DFT results

At the r²SCAN level, Sc2TaRh9 (P4/mmm) shows an absorption of a small sphere in water (400 to 700 nm) of 12 μm²/μm³ and an absorption of a small sphere in water (700 to 1350 nm) of 2.7 μm²/μm³.
According to r²SCAN, Zr4TiGa3 (Pmm2) has an absorption of a small sphere in water (400 to 700 nm) of 16 μm²/μm³ and an absorption of a small sphere in water (700 to 1350 nm) of 5.0 μm²/μm³.
At the r²SCAN+rVV10 level, Y4SnAsSe2 (P2/m) shows an absorption of a small sphere in water (400 to 700 nm) of 14 μm²/μm³ and an absorption of a small sphere in water (700 to 1350 nm) of 9.4 μm²/μm³.
According to r²SCAN, MoFeCo6 (No. 123) has an absorption of a small sphere in water (400 to 700 nm) of 8.8 μm²/μm³ and an absorption of a small sphere in water (700 to 1350 nm) of 2.4 μm²/μm³.
According to r²SCAN, Sc2CuGa3 (No. 25) has an absorption of a small sphere in water (400 to 700 nm) of 16 μm²/μm³ and an absorption of a small sphere in water (700 to 1350 nm) of 5.8 μm²/μm³.
At the r²SCAN level, Nb8Ir (No. 139) shows an absorption of a small sphere in water (400 to 700 nm) of 12 μm²/μm³ and an absorption of a small sphere in water (700 to 1350 nm) of 3.2 μm²/μm³.
According to r²SCAN, Y2Au4Zn3Al (No. 115) has an absorption of a small sphere in water (400 to 700 nm) of 29 μm²/μm³ and an absorption of a small sphere in water (700 to 1350 nm) of 3.4 μm²/μm³.
According to r²SCAN+rVV10, USb (No. 166) has an absorption of a small sphere in water (400 to 700 nm) of 12 μm²/μm³ and an absorption of a small sphere in water (700 to 1350 nm) of 6.5 μm²/μm³.
At the r²SCAN level, Mg3Pt12In (No. 123) shows an absorption of a small sphere in water (400 to 700 nm) of 13 μm²/μm³ and an absorption of a small sphere in water (700 to 1350 nm) of 4.3 μm²/μm³.
At the r²SCAN level, Sc2Pd4Au3 (C2/m) shows an absorption of a small sphere in water (400 to 700 nm) of 13 μm²/μm³ and an absorption of a small sphere in water (700 to 1350 nm) of 5.9 μm²/μm³.
According to r²SCAN, CaMg2Ge2 (P4/nmm) has an absorption of a small sphere in water (400 to 700 nm) of 9.6 μm²/μm³ and an absorption of a small sphere in water (700 to 1350 nm) of 10 μm²/μm³.
At the r²SCAN+rVV10 level, RaHfAs2 (No. 166) shows an absorption of a small sphere in water (400 to 700 nm) of 15 μm²/μm³ and an absorption of a small sphere in water (700 to 1350 nm) of 5.1 μm²/μm³.